crystal & symmetry & system & functional & result \\
\hline
Mg₂Ge₂As₃P & C2 & temperature: 600, bands: hse06, carriers: holes, doping: 19 & AMSET without the carriers' screening of phonons (r2SCAN's bands fitted to HSE06's, without spin-orbit coupling) & AMSET thermopower at 600 K for 10¹⁹ cm⁻³ hole doping 362 μV K⁻¹; peak thermoelectric power factor (PF) for holes calculated with AMSET at 600 K 24.2 μW/(cm K²); (S²σ)_max for hole doping along the highest-PF axis (AMSET, T = 600 K) 26.6 μW/(cm K²); ratio of the maximum p-type power factor along the best axis to the worst-axis power factor at the same carrier concentration (AMSET, 600 K) 1.2; peak p-type ZT at 600 K with an assumed lattice thermal conductivity 0.71 \\
LiGe₃SbTe₅ & R3m & - & AMSET without the carriers' screening of phonons (r2SCAN's bands fitted to HSE06's, with spin-orbit coupling) & AMSET thermopower at 600 K for 10¹⁹ cm⁻³ hole doping 323 μV K⁻¹; inverse hole lifetime due to polar phonons in the impurity-free crystal at 600 K 84.6 per ps; fraction of hole scattering due to polar phonons in the pure crystal at 600 K 82 %; AMSET electrical conductivity at 600 K for a hole concentration of 10¹⁹ cm⁻³ 66 S/cm \\
ZnSrOSe & P6₃mc & temperature: 600, bands: hse06, carriers: holes, doping: 19 & AMSET without the carriers' screening of phonons (r2SCAN's bands fitted to HSE06's, without spin-orbit coupling) & AMSET thermopower at 600 K for 10¹⁹ cm⁻³ hole doping 452 μV K⁻¹; peak thermoelectric power factor (PF) for holes calculated with AMSET at 600 K 6.3 μW/(cm K²); (S²σ)_max for hole doping along the highest-PF axis (AMSET, T = 600 K) 8.7 μW/(cm K²); ratio of the maximum p-type power factor along the best axis to the worst-axis power factor at the same carrier concentration (AMSET, 600 K) 5.7; peak p-type ZT at 600 K with an assumed lattice thermal conductivity 0.29 \\
Bi₂TeS₂ & R-3m & - & AMSET without the carriers' screening of phonons (r2SCAN's bands fitted to HSE06's, with spin-orbit coupling) & AMSET thermopower at 600 K for 10¹⁹ cm⁻³ hole doping 454 μV K⁻¹; inverse hole lifetime due to polar phonons in the impurity-free crystal at 600 K 238.6 per ps; fraction of hole scattering due to polar phonons in the pure crystal at 600 K 85 %; AMSET electrical conductivity at 600 K for a hole concentration of 10¹⁹ cm⁻³ 15 S/cm \\